When carbon dioxide (CO2) in P4_2/mnm is calculated with GLLB-SC, the effective mass of electrons is 0.78 m₀. We ran r2SCAN+rVV10 on SnH3BrClF in Pnma (remark: doubtful) and found that its effective mass of electrons is 2.95 m₀. When C22H12S2 in P21 (at 2 GPa) is calculated with r2SCAN+D4, the effective mass of electrons is 1.76 m₀. We ran r2SCAN on PbZnS2 in P3m1 and found that its effective mass of electrons is 0.46 m₀. We ran r2SCAN+rVV10 on C10H12N2 in P2_1/c and found that its effective mass of electrons is 1.39 m₀. We ran r2SCAN on Zn2SSe in Cm (+1% uniaxial strain along [100]) and found that its effective mass of electrons is 0.16 m₀. When Ga2B6N5P3 in P3m1 is calculated with r2SCAN, the effective mass of electrons is 0.39 m₀. When vacancy-ordered double perovskite Rb2SeBr6 in Fm-3m (-2.4% uniaxial strain along [111]) is calculated with LAK (remark: doubtful), the effective mass of electrons is 0.40 m₀. We ran r2SCAN on InAlS2 in C2/c and found that its effective mass of electrons is 0.21 m₀. When C2HCl5 in Pnma (+2.4% uniaxial strain along [001], other dimensions held) is calculated with r2SCAN+D4, the effective mass of electrons is 1.73 m₀. We ran BEEF-vdW on Mg2Al2MnS6 in C2/m and found that its effective mass of electrons is 0.69 m₀. We ran r2SCAN on Ga2SiSe in I-42d and found that its effective mass of electrons is 0.19 m₀. We ran MS1 on Pb3SrTa2O9 in P-3m1 (remark: doubtful) and found that its effective mass of electrons is 0.51 m₀. When RbKHgTe in F-43m is calculated with optB88-vdW, the effective mass of electrons is 0.34 m₀. We ran mBEEF on TeO2 in C2/c (+1.5% shear strain between [100] and [010]) and found that its effective mass of electrons is 0.50 m₀. We ran r2SCAN on Li2MgSnSe4 in I-4 and found that its effective mass of electrons is 0.35 m₀. We ran r2SCAN+D4 on Al5Ga3Sb4As4 in Cm and found that its effective mass of electrons is 0.20 m₀. We ran r2SCAN on C6H18Cr2N12 in R-3 (at 2 GPa) and found that its effective mass of electrons is 3.17 m₀. When PbGe7SeTe7 in Cm (-4.5% uniaxial strain along [100], other dimensions held) is calculated with r2SCAN, the effective mass of electrons is 0.37 m₀. We ran PBEsol on K2CAs2 in C2/m (remark: doubtful) and found that its effective mass of electrons is 1.19 m₀. When LiYbTe2 in R-3m is calculated with HSE06, the effective mass of electrons is 0.36 m₀. When Ba2AlO3Br in P4/nmm is calculated with r2SCAN, the effective mass of electrons is 0.69 m₀. We ran PBEsol on ScGe3O6H3 in R3m and found that its effective mass of electrons is 0.80 m₀. We ran r2SCAN on Ca2BiInS5 in Cmc2_1 and found that its effective mass of electrons is 0.31 m₀.